formula & symmetry & case & theory & WGP ER (λ = 193 nm) [dB] & TM transmittance of the wire-grid polarizer at 193 nm [%] \\
\hline
Au$_2$InGe & Pmmn & - & Meep, on r²SCAN & 11.9 & 25 \\
Hf$_5$GaSn$_3$ & P6$_3$/mcm & - & Meep, on r²SCAN & 21.8 & 34 \\
LaRhIn5 & P4/mmm & - & Meep, on r²SCAN & 14.7 & 30 \\
Sc$_3$Se$_3$S & I4$_1$32 & - & Meep, on r²SCAN+rVV10 & 24.3 & 28 \\
Mn3Fe13 & Amm2 & - & Meep, on r²SCAN & 10.0 & 23 \\
KAg$_3$Te$_2$ & C2/m & - & Meep, on r²SCAN+rVV10 with the gap of HSE06 & 17.5 & 27 \\
lithium indate (LiInO$_2$) & I4$_1$/amd & - & Meep, on r²SCAN with the gap of HSE06 & 13.3 & 48 \\
laitakarite (Bi$_4$Se$_3$) & - & - & Meep, on r²SCAN+rVV10 & 4.2 & 18 \\
As$_8$S$_3$ & R$\bar{3}$m & - & Meep, on r²SCAN+D4 & 12.4 & 29 \\
PbCrO(BO3) & Pnma & - & Meep, on r²SCAN+U with the gap of HSE06 & 33.0 & 20 \\
rock-salt CoO & Fm-3m & - & Meep, on r²SCAN with the gap of HSE06 & 18.4 & 4 \\
Ru$_2$Al$_3$ & I4/mmm & gap: HSE06, wavelength: 193, period: 100, width: 30, height: 150 & Meep, on r²SCAN & 28.9 & 28 \\
Mg$_2$InGe$_2$ & P4/mbm & - & Meep, on r²SCAN & 6.1 & 27 \\
CdI2-type zirconium(IV) selenide & - & - & Meep, on r²SCAN+D4 with the gap of HSE06 & 24.3 & 30 \\
YNiAg & Cmcm & - & Meep, on r²SCAN & 11.2 & 23 \\
FePd$_4$ & I4/m & - & Meep, on r²SCAN & 8.7 & 23 \\